Ga dangling bond (backed by two As and one O) with added SH near the interface of Al2O3 on cation-terminated In0.5Ga0.5As(001), 0.3 Å deep in In0.5Ga0.5As, measured from interface 2, its cation-terminated (001) bottom face adjoining Al2O3; r2SCAN (remark: one site in one model; shallow levels aren't counted; a lower structure may be missing; the passivant also bonds to other atoms); stable charge state for EF from EV to EC in In0.5Ga0.5As: 0.00 e